First-principles data

rev-vdW-DF2 predicts that the reaction Ru(CH2CHCHCH2)(PhEt)* + O* → Ru(CH2CHCHCH2)* + cyclo[C(CH2CH3)(O)CHCHCHCHCH]* on Ru(0001) precovered with 5.0 O per nm² (1.59 nm² cell, PhEt: ethylbenzene) (remark: the barrier may be far too high, as the path may not begin at the reactant's lowest pose; the barrier may be too low, as DFT didn't follow the whole path; DFT didn't follow the whole path) has a Ru-C distance in the transition state (breaking bond) of 2.69 Å, a C-O distance in the transition state (forming bond) of 1.48 Å, a magnitude of the transition state's imaginary frequency (rigid slab) of 66 cm-1, a net Bader charge on the adsorbate in the transition state of -0.52 e and a zero-point correction to the forward barrier of 0.08 eV.